the aqueous silicon nitride etch step in which water breaks the Si-N bond of the model cluster Si(NH2)3-NHSiH3 with the help of F⁻ (3 further explicit waters, etchant at 1 mol/L, associative path) was studied in r2SCAN-D4/SMD//B3LYP-D4 (remark: this method missed its lab check; the change with temperature is unreliable; ωB97M-V's Si-N barriers are far below those from measured etch rates), where its log10 of the Eyring rate per bond in s⁻¹ (80 °C, 1 mol/L of etchant) equals 0.7.
Within ωB97M-V/C-PCM//B3LYP-D4, the aqueous cleavage of the In-O bond of InF2(H2O)-OIn(OH)2(H2O) (a cluster model of In2O3) by HF with H3O⁺ (3 further explicit waters, etchant at 1 mol/L, its parts already together, a path on which the metal first binds the new group) (remark: this method missed its lab check; the change with temperature is unreliable; rough, as its top isn't a saddle; the metal has fewer neighbors than in many solids, so may react far more easily than its film; the metal may hold too few waters; ωB97M-V's barriers on metals are below measured ones; forms with a further bridge, which can be much lower, were left out) is found to have a log10 of the Eyring rate per bond in s⁻¹ (80 °C, 1 mol/L of preassociated etchant) of -2.0.